First-principles data

Q: What does B2GP-PLYP-D3(BJ)//ωB97X-D3(BJ) give for the gas-phase ion-pair formation e⁻ + InMe(NMe2)2 → In(NMe2)2⁺ + CH3⁻ + e⁻ (remark: not checked against measurements; a ground state's spin is unsure)?
A: The thermochemical reaction threshold ΔE(0 K) is 8.96 eV.

Task: estimate the RPBE-D3//r²SCAN+rVV10 result for SiHCl3 adsorbed on α-cristobalite SiO2(101) with 2.4 OSiMe3 and 2.4 OH per nm² (coverage 0.61 per nm², intact) (remark: not checked against measurements; one of several forms of this termination).
Answer: E_slab+ads − E_slab − E_ads,free -0.38 eV

Task: estimate the ωB97M-V/SMD//B3LYP-D4 result for the aqueous cleavage of the P-O bond of PO(OH)2-OSi(OH)3 (a cluster model of phosphosilicate glass) by H3PO4 (3 further explicit waters, etchant at 1 mol/L, direct path with no adduct) (remark: this method missed its lab check; the change with temperature is unreliable).
Answer: ΔG‡(80 °C, largest rise from reactants or any earlier minimum) 156.3 kJ/mol, log10 of the Eyring rate constant per bond (s⁻¹) at 80 °C and 1 M etchant -10.3, ΔG‡(160 °C, largest rise from reactants or any earlier minimum) 173.1 kJ/mol and log10 of the Eyring rate constant per bond (s⁻¹) at 160 °C and 1 M etchant -7.9

Task: estimate the r²SCAN with HSE06 band edges result for Ru at an interstitial site (Ru(i)) in α-BeO (remark: a lower state may be missing; less sure for a partly filled d or f shell; an unsure finite-size correction; the host's gap may be too narrow).
Answer: (3+/2+) thermodynamic transition level above the valence band edge 1.84 eV, (3+/2+) thermodynamic transition level below the conduction band edge 7.72 eV, (2+/+) thermodynamic transition level above the valence band edge 5.38 eV, (2+/+) thermodynamic transition level below the conduction band edge 4.19 eV, (2−/4−) thermodynamic transition level above the valence band edge 8.65 eV and (2−/4−) thermodynamic transition level below the conduction band edge 0.92 eV

Task: estimate the DFT (r2SCAN) result for Pca2_1 HfO2:(Al,Ce) with 6.25% Al and 3.12% Ce on the cation sublattice and 1.56% charge-compensating V_O on the O sublattice (stress-free, one quasi-random Hf29Al2CeO63 cell, uniform polarization reversal with the polar and spacer layers swapping roles) (remark: the same calculation in r2SCAN+rVV10 missed its lab check; another path to the same state is lower; real films switch at far lower fields).
Answer: Ec,int from the path's maximum slope, forward direction 12.3 MV/cm and intrinsic coercive field from max. dE/dP along the path, backward switching 8.2 MV/cm

Q: What does HSE06 on r²SCAN geometries give for an H atom (of a hydroxyl; nearest O at 0.988 and 1.73 Å; its O has Zn at 1.97 Å (which has 4 O), In at 2.20 Å (6 O)) at interstitial H (charge +1; as a hydroxyl; nearest metals Zn at 2.4 Å, In at 2.6 Å, Ga at 2.7 Å, In at 3.1 Å and In at 3.1 Å) in amorphous phase of In-Ga-Zn-O with 3:1:1 cation stoichiometry (remark: such values missed their lab check, which had only other elements; a learned potential made the glass)?
A: The ²H quadrupole coupling constant C_Q is 0.225 MHz and the quadrupolar asymmetry is 0.03.

Q: What does HSE06-D3//r²SCAN+rVV10 give for SiH3Cl adsorbed on Si(100)-(2×1), with one Cl on each dimer atom (coverage 0.85 per nm², intact) (remark: not checked against measurements)?
A: The E_slab+ads − E_slab − E_ads,free is -0.25 eV.

Q: What does RPBE//rev-vdW-DF2 give for the reaction CNH* → NH* + C* on Mo(110)?
A: The forward barrier Ea,fwd, referenced to the adsorbed reactant is 0.96 eV.

Task: estimate the r²SCAN ΔSCF on r²SCAN+rVV10 geometries result for a C atom (bonded to H and 2 C; C-C 1.35 to 1.46 Å; the lower in binding energy of 2 such) of gaseous 1-ethylcyclopentadiene (EtCpH) (isolated molecule).
Answer: carbon 1s ionisation energy referred to the vacuum level and calibrated against one measured line 289.82 eV, C 1s binding energy shift relative to C bonded to 4 H in gas-phase CH4 -1.02 eV, C 1s binding-energy shift excluding final-state relaxation, relative to C coordinated to 4 H in gaseous CH4 0.27 eV and final-state contribution to the C 1s core-level shift relative to C bonded to 4 H in gas-phase CH4 -1.29 eV

Q: What does ωB97M-V/SMD//B3LYP-D4 with no outer waters give for [Fe(CH2N4)(OH)(H2O)4]²⁺ in aqueous solution (octahedral, sextet, ligand bound by 1 ring N, protonated at ring N; ligand, in any protonation state: tetrazolate)?
A: The net atomic charge of iron from intrinsic atomic orbitals is 1.90 e, the intrinsic atomic orbital charge on the tetrazolate ligand is 0.18 e, the IAO charge on the hydroxide ligand is -0.54 e, the average IAO charge per water ligand is 0.12 e, the maximum hydrogen IAO charge is 0.449 e and the electron spin population at the iron centre is 4.30.

Q: What does HSE06+rVV10 on r²SCAN+rVV10 geometries give for single Ti atom on suspended 1H-MoS2 monolayer with a nearest opposite-face pair of S vacancies at 2% biaxial tension (where it lands, in a periodic sheet of 79 atoms)?
A: The ε_HOMO relative to E_vac on the atom's side is -5.91 eV and the LUMO level, with the atom-side vacuum level as zero is -4.38 eV.

Q: What does r²SCAN+rVV10+SOC give for a single Au atom adsorbed on the Se side of free-standing 2H Janus MoSSe monolayer (remark: such values missed their lab check)?
A: The (+/0) thermodynamic transition level above the valence band edge is 0.02 eV, the donor ionization energy (+/0) is 1.57 eV, the Fermi-level position of the +1/0 charge-state transition, with the vacuum level as zero is -5.79 eV, the acceptor ionization energy (0/−) is 1.32 eV, the (0/−) thermodynamic transition level below the conduction band edge is 0.28 eV and the Fermi-level position of the 0/-1 charge-state transition, with the vacuum level as zero is -4.50 eV.

Task: estimate the r²SCAN+rVV10//rev-vdW-DF2 result for the reaction Ru(Me-amd)2(CO)2* + H* → Ru(Me-amd)(CO)2* + HMe-amd* on Ru(0001) (HMe-amd: N,N'-dimethylacetamidine, Me-amd: N,N'-dimethylacetamidinate) (remark: the same calculation in rev-vdW-DF2 missed its lab check; the saddle is only one stage's, and another may be higher; DFT didn't follow the whole path).
Answer: reaction barrier referenced to the separately adsorbed reactants 0.88 eV

Task: estimate the r²SCAN on r²SCAN+rVV10 geometries result for a T-phase (P42/nmc) HfO2 (110) film with 6 layers of metal ions and vacuum on both sides (indexed on a 3.6 × 3.6 × 5.2 Å cell, with 4 H2O taken up on each face per 26 Å² cell) (remark: not checked against measurements).
Answer: E_form from bulk monoclinic P21/c and free molecular H2O at 0 K -147.0 meV per cation and ΔE_bulk of the parent phase relative to the m-phase (P21/c) 147.5 meV per cation

Task: estimate the one-shot HSE06 on r²SCAN+rVV10 orbitals and geometries result for an M-phase (P21/c) HfO2 (001) film with 6 layers of metal ions and vacuum on both sides (2×1 cell, bare, doped with 1 Si for Hf per 53 Å² cell, dopants in the outermost cation layer) (remark: not checked against measurements; includes a lasting rearrangement of the host).
Answer: dissolution energy of SiO2 (α-cristobalite) with formation of monoclinic HfO2 -0.312 eV per Si

Task: estimate the B2GP-PLYP-D3(BJ)//ωB97X-D3(BJ) result for the gas-phase dissociation Mo(cod)(CO)3 → Mo(cod)(CO)2 + CO (cod: 1,5-cyclooctadiene) (remark: not checked against measurements).
Answer: bond dissociation energy at 0 K 2.04 eV